[r2SCAN shifted to the HSE06 gap] orthorhombic Np2Ba2O7 [#74]: long-wavelength refractive index = 2.06, ε_∞ = 4.23, n(589 nm) = 2.14, static electronic birefringence = 0.023, birefringence Δn at 589 nm = 0.041, photon energy hν at the 1 per micron onset of direct absorption = 2.77 eV